{"formula": "Sr₄Pt₃P", "sg": "Pmm2", "xc": "r²SCAN", "bulk modulus [GPa]": 51}
{"formula": "W₂Pt₄Ni₃", "sg": "C2/m", "xc": "PBEsol", "bulk modulus [GPa]": 294}
{"formula": "CuCoBr₂I₂", "sg": "P1", "xc": "r²SCAN", "bulk modulus [GPa]": 9}
{"formula": "ZrRh₈", "sg": "I4/mmm", "xc": "PET-OMat-S (machine-learned potential)", "bulk modulus [GPa]": 221}
{"formula": "AuGaSe₂", "sg": "R3̄m", "xc": "PET-OMAD-S (machine-learned potential)", "bulk modulus [GPa]": 60}
{"formula": "TiAuZn₂", "sg": "P4/mmm", "xc": "MACE-MPA-0 (machine-learned potential)", "bulk modulus [GPa]": 118}
{"formula": "Sr₄Rh₂Au₂CN", "sg": "I4/mmm", "xc": "PBEsol", "bulk modulus [GPa]": 73}
{"formula": "CdPb₄Se₃Te₂", "sg": "Cm", "xc": "PBEsol", "bulk modulus [GPa]": 52}
{"formula": "SrPd₃B", "sg": "Imma", "xc": "MACE-MPA-0 (machine-learned potential)", "bulk modulus [GPa]": 69}
{"formula": "LaMn2", "sg": "Fd-3m", "xc": "SevenNet-l3i5 (machine-learned potential)", "remark": "not the ground state", "bulk modulus [GPa]": 97}
{"formula": "RhPt₅Cu₄", "sg": "P4/mmm", "xc": "r²SCAN", "bulk modulus [GPa]": 225}
{"formula": "IrTeBr", "sg": "C2/m", "xc": "PET-OMat-S+D3(BJ) (machine-learned potential)", "bulk modulus [GPa]": 45}
{"formula": "RuGaCl₆", "sg": "R3̄", "xc": "PBEsol", "bulk modulus [GPa]": 43}
{"formula": "Cr₈N", "sg": "P4₂/mnm", "xc": "PET-OMat-S (machine-learned potential)", "bulk modulus [GPa]": 207}
{"formula": "SrMg₆Zn₄", "sg": "P6̄m2", "xc": "PBEsol", "bulk modulus [GPa]": 45}
{"formula": "Sc2Zn", "sg": "I4/mmm", "xc": "MACE-MPA-0 (machine-learned potential)", "bulk modulus [GPa]": 51}